a-SiO₂ (4.1 OH/nm²), adsorbed product of the step O-H* + O-Ru(EtCp)* → (O)2Ru* + EtCpH (earlier: Ru(EtCp)(dmpd) binds at O-H and loses dmpd as Hdmpd; dmpd = 2,4-dimethylpentadienyl), coverage = 0.69/nm2 by r2SCAN on r2SCAN+rVV10 geometries (remark: one small patch, and a learned potential made the glass; the surface is metastable, as it has a lower form; the product may have lower forms) → vacuum level (VL) shift due to the adsorbate, referenced to the adsorbate-free surface -0.09 eV
hydroxylated monoclinic HfO2(001), with 7.6 bridging OH per nm², intact adsorbed SiF4, coverage 0.95 per nm² by r2SCAN on r2SCAN+rVV10 geometries → vacuum level (VL) shift due to the adsorbate, referenced to the adsorbate-free surface 0.80 eV
clean Si₀.₅Ge₀.₅(100)-p(2×2) with buckled dimers, reacted XeF2 (split into Xe (with no bond to the surface) and 2 × F (on Si)), coverage = 0.82/nm2 by r2SCAN on r2SCAN+rVV10 geometries (remark: one random arrangement of the alloy; other products may be lower) → vacuum level (VL) shift due to the adsorbate, referenced to the adsorbate-free surface 0.22 eV
clean (110) surface of InAs, adsorbed product of the step H2O → OH* + H* (H2O dissociates at a bond to H), coverage = 0.64/nm2 by r2SCAN on r2SCAN+rVV10 geometries (remark: the product may have lower forms) → vacuum level (VL) shift due to the adsorbate, referenced to the adsorbate-free surface 0.28 eV
pristine am-Al₂O₃ surface, intact adsorbed AlCl3, coverage = 0.90/nm2 by r2SCAN on r2SCAN+rVV10 geometries (remark: one small patch, and a learned potential made the glass; partly dissociated, with a bond stretched by over 18%; a bond of the surface opens) → vacuum level (VL) shift due to the adsorbate, referenced to the adsorbate-free surface 0.28 eV
AlN(0001) with three NH₂ and one NH₃ per four outermost Al atoms, one on each, intact adsorbed AlEt3, coverage = 1.00/nm2 by r2SCAN on r2SCAN+rVV10 geometries (remark: the slab has an unscreened polarization field) → vacuum level (VL) shift due to the adsorbate, referenced to the adsorbate-free surface 1.13 eV
β-Si3N4(0001) with 6.0 NH2 and 6.0 NH per nm², adsorbed product of the step Co(CO)3(NO) → Co(CO)2(NO)* + CO, coverage 0.67 per nm² by r2SCAN on r2SCAN+rVV10 geometries (remark: the product may have lower forms) → vacuum level (VL) shift due to the adsorbate, referenced to the adsorbate-free surface 1.04 eV
hydroxylated anatase TiO2(001), with 4.7 terminal OH per nm², reacted butanal (turned into C4H9O2 (with OH from the slab, on Ti)), coverage 0.78 per nm² by r2SCAN on r2SCAN+rVV10 geometries (remark: the real surface's full reconstruction is left out; other products may be lower) → vacuum level (VL) shift due to the adsorbate, referenced to the adsorbate-free surface -0.25 eV
clean (101̄0) surface of wurtzite ZnO, reacted HCOOH (split into CHO2 (on Zn) and H (on O)), coverage = 0.75/nm2 by r2SCAN on r2SCAN+rVV10 geometries (remark: other products may be lower) → vacuum level (VL) shift due to the adsorbate, referenced to the adsorbate-free surface -0.18 eV
β-phase Ga₂O₃ (010) facet with a hydroxyl layer of 5.8 terminally bound and 5.8 bridge-bonded OH per nm², adsorbed product of the step O-H* + O-Sn(NMe2)3* → (O)2Sn(NMe2)2* + HNMe2 (earlier: Sn(NMe2)4 binds at O-H and loses NMe2 as HNMe2), coverage = 0.73/nm2 by r2SCAN on r2SCAN+rVV10 geometries (remark: the product may have lower forms) → vacuum level (VL) shift due to the adsorbate, referenced to the adsorbate-free surface 0.16 eV
clean (100) surface of germanium with p(2×2) ordering of buckled dimers, intact adsorbed benzotriazole, coverage = 0.78/nm2 by r2SCAN on r2SCAN+rVV10 geometries → vacuum level (VL) shift due to the adsorbate, referenced to the adsorbate-free surface -1.27 eV
hydroxylated monoclinic ZrO₂(1̄11) surface (4.5 bridging OH/nm²), intact adsorbed BuOH, coverage = 0.75/nm2 by r2SCAN on r2SCAN+rVV10 geometries (remark: a bond of the surface opens) → vacuum level (VL) shift due to the adsorbate, referenced to the adsorbate-free surface -0.32 eV
Si(100)-(2×1) with the dangling bond of every dimer atom saturated by one H, adsorbed product of the step Si-H* + Mn(EtCp)2 → Si-Mn(EtCp)* + EtCpH, coverage = 0.85/nm2 by r2SCAN on r2SCAN+rVV10 geometries (remark: the product may have lower forms) → vacuum level (VL) shift due to the adsorbate, referenced to the adsorbate-free surface -0.53 eV
bare hexagonal La₂O₃(0001) surface, reacted ClF3 (split into ClF (on La) and 2 × F (on La)), coverage = 0.83/nm2 by r2SCAN on r2SCAN+rVV10 geometries (remark: other products may be lower) → vacuum level (VL) shift due to the adsorbate, referenced to the adsorbate-free surface 0.52 eV
clean (100) surface of MgO, intact adsorbed W(NtBu)2(NMe2)2, coverage = 0.57/nm2 by r2SCAN on r2SCAN+rVV10 geometries → vacuum level (VL) shift due to the adsorbate, referenced to the adsorbate-free surface -0.21 eV